Zn2SbP2I (C2/c) by r2SCAN+rVV10 => net spin moment 0.0 μB per atom
Cs₂TeI₂Cl₄ (No. 12) by hybrid DFT (HSE06) => calculated minimum direct energy gap 2.85 eV
GaCdSbSe (No. 160) by r2SCAN+rVV10 => ΔH_f -0.5 eV/atom
NaMgSc(CN2)F4 (Pnma) by DFT (r2SCAN) => crystallographic density D_x 2.63 g/cm3, decomposition energy ΔE_d (compound minus competing phases) 58 meV/atom, cohesive energy (E_coh) 5.34 eV/atom
Sc₂Cu₂Sr₃O₅S₂ (No. 139) by DFT (r2SCAN) => crystallographic density D_x 4.83 g/cm3, decomposition energy ΔE_d (compound minus competing phases) 46 meV/atom, cohesive energy (E_coh) 5.61 eV/atom
Cs₂GeOSe₂ (No. 12) by r2SCAN+rVV10 => ΔH_f -1.4 eV/atom
Y2RuSi3 (P6/mmm) by r2SCAN+rVV10 => maximum plasma frequency over all directions 3.74 eV, plasma frequency anisotropy (ω_p,max − ω_p,min) 1.23 eV
SrSbS₂F (No. 11) by r2SCAN+rVV10 => ΔH_f -2.0 eV/atom
Li2PdF4 (C2/m), temperature: 300 by Boltzmann equation in PET-MAD, on a structure that the potential relaxed and DFT didn't => isotropic average of the lattice thermal conductivity κ_l at 300 K from MLP-based BTE calculations 2.71 W/m·K, κ_L along the highest-κ_L direction (BTE, MLIP, 300 K) 3.24 W/m·K, smallest principal value of the MLIP-based BTE lattice thermal conductivity tensor at 300 K 2.20 W/m·K, max/min LTC anisotropy at 300 K (MLIP-BTE) 1.47, MLIP-BTE average κ_lat at 300 K with no isotope scattering 2.72 W/m·K, average fractional linewidth Γ/ω at T = 300 K from the phonon BTE with an ML potential 6.1 %
CsBiF6 (R-3) by DFT (r2SCAN) => crystallographic density D_x 5.03 g/cm3
SnLi₂GeS₄ (No. 8) by r2SCAN+rVV10, under hydrostatic pressure => bulk modulus K under hydrostatic loading 29 GPa
Pa₂HO₃ (No. 115) by DFT (r2SCAN) => crystallographic density D_x 10.50 g/cm3, cohesive energy (E_coh) 6.86 eV/atom, DOS at E_F 0.245 per eV per atom